Calculated properties

Calculations on LiNdSe2 (P3m1) with r2SCAN+rVV10 yield a formation enthalpy of -1.89 eV per atom.

Calculations on CsIO3 (R3m) with r2SCAN0 yield a total magnetic moment per atom of 0.00 μB/atom.

Calculations on Sc2IrCu (Fm-3m) with r2SCAN yield a total magnetic moment per atom of 0.00 μB/atom.

Calculations on PbMo6Se6S2 (P-1) with r2SCAN yield an atomic volume of 21.0 Å³ per atom.

With r2SCAN, we obtain for KCuTiSe3 (Cmcm) a formation enthalpy of -1.13 eV per atom.

Calculations on Rb5S2Cl (Pnma) with r2SCAN+rVV10 yield a total magnetic moment per atom of 0.00 μB/atom.

With r2SCAN+rVV10, we obtain for ZrTi2Cl6 (P-31m) a maximum on-site magnetic moment of 1.39 μ_B and a magnetization of 0.00 T.

With PBEsol+DMFT at 600 K with no U on the anions, paramagnetic, we obtain for CoF3 (C2/c) (double counting: following, kelvin: 600) an Eg (DMFT, paramagnetic) of 3.0 eV, a maximum persistent local magnetic moment along one axis in the paramagnetic state (DMFT) of 3.7 μ_B and a highest DMFT-calculated instantaneous local moment along the quantization axis of 3.70 μ_B.